compound & space group & case & observed & theory & remark & result \\
\hline
AlBP$_{2}$ & C2/m, no. 12 & germanium at the phosphorus position (next to 1 Al, 2 B and 1 P), 1 of 24 replaced & - & r2SCAN+rVV10 & - & substitution energy 0.93 eV \\
Li5Cl3Br2 & R-3m & S substituting for Br, 1 in 8 & - & LDA & - & lattice constant a 3.589 Å; lattice constant c 44.69 Å; mean distance from the doped site to its 6 nearest neighbours 2.540 Å; change in volume per atom -1.213 % \\
(100)-oriented MnFePdNi surface & Ama2, no. 40 & slab thickness = 4.3 Å & - & PET-OMat-S (machine-learned potential) & - & surface energy 1.55 J/m² \\
ZnSiAsSb & R3m, no. 160 & - & - & PBE & doubtful: it includes the strain energy of another functional's geometry & energy of formation -0.05 eV per atom \\
(10-10)-oriented hexagonal CdSe surface & - & slab thickness = 15.2 Å & CdSe (wurtzite, P63mc): ionisation energy 6.62 eV (photothreshold) & PBE & - & ionization potential 5.70 eV \\
TiCoCuAl & P4mm & (110) surface, 4.0 Å film & - & r2SCAN+rVV10 & - & calculated band gap 0.00 eV \\
(010)-oriented HfNbN$_{2}$ surface & C2/m, no. 12 & slab thickness = 6.1 Å & - & MACE-MPA-0 (machine-learned potential) & - & surface energy 2.04 J/m² \\
Ga2AlSb3 & P3m1 & neutral Ga vacancy (site 1 of 2), 24-atom cell & - & r²SCAN & - & calculated widest gap near the Fermi level 0.483 eV; calculated gap between filled and empty levels 0.000 eV \\
Ge$_{3}$N$_{4}$ & I-43d, no. 220 & carbon at the nitrogen position, 1 of 16 replaced & - & PBEsol & - & net spin moment of the cell 1 μB; largest spin moment on one atom 0.233 μB \\
(11-20)-oriented In$_{2}$GaP$_{2}$Sb surface & P3m1, no. 156 & slab thickness = 4.3 Å & - & PBEsol & - & electron affinity 3.60 eV \\
(110)-oriented B1 CdO surface & - & slab thickness = 6.7 Å & - & PBEsol & - & mean distance to the nearest neighbour 2.238 Å; distance between the film's outermost nuclei 4.808 Å; shortest distance between two atoms 2.229 Å \\
GeSSe & P2/m, no. 10 & - & - & PBEsol & doubtful & density of states within about 0.2 eV of the Fermi level 0.143 states/eV per atom \\